Calculated properties

Formula & System & Theory & Result \\
\hline
sphalerite-type AlN with 8.33% Hf occupancy of the cation sites and 8.33% C occupancy of the anion sites & stress-free, Al$_{44}$Hf$_4$C$_4$N$_{44}$ SQS supercell, one configuration & r²SCAN+rVV10 & effective number of nearest neighbors of C 3.9; mean bond length around C 1.979 Å \\
ZrO$_2$ + 12.5 at.% C (cation basis), orthorhombic Pbca, antipolar & stress-free, Zr$_{28}$C$_4$O$_{64}$ SQS supercell, one configuration & r²SCAN+rVV10 & effective number of nearest neighbors of C 2.9; mean bond length around C 1.285 Å; effective number of nearest neighbors of Zr 6.2; mean bond length around Zr 2.128 Å; effective number of nearest neighbors of O 2.7; mean bond length around O 1.961 Å \\
wurtzite AlN co-doped with Ti on 2.08% of cation sites and C on 2.08% of anion sites & stress-free, Al$_{47}$TiCN$_{47}$ SQS supercell, one configuration & r²SCAN+rVV10 & effective number of nearest neighbors of C 4.0; mean bond length around C 1.927 Å \\